| crystal | symmetry | case | functional | remark | result |
|---|---|---|---|---|---|
| CdSTe₃Zn₃ | Amm2 | - | rSCAN | - | hole mass (harmonic mean over directions) 0.253 m_e |
| Al₃Hf₂Ti₂ | P6/mmm | - | PET-OMat-S (machine-learned potential) | without LO-TO splitting | highest zone-center phonon frequency 445 cm-1 |
| K₂SnF₆ (potassium hexafluorostannate) | P-31m | - | AM05 | doubtful: it includes the strain energy of another functional's geometry | formation energy -2.71 eV/atom |
| CdHg₆Se₅Te₂ | R3m | in the MgHg₆Se₅Te₂ lattice | SevenNet-l3i5 (machine-learned potential) | - | lowest optical phonon at the zone centre (negative if imaginary) 13.19 cm⁻¹ |
| Ir₃Si | P4/mmm | - | DFT-HSE06 | - | theoretical band gap 0.00 eV |
| As₃GaN₄ | P-4m2 | - | DFT-PBEsol | - | volume 13.6 Å³/atom |
| Au₃In | Pm-3m | - | DFT-HSE06 | - | formation energy -0.14 eV/atom |
| C₄NbW₃ | Amm2 | - | PET-MAD-S 1.6 (machine-learned potential) | without LO-TO splitting | highest zone-center phonon frequency 695 cm-1 |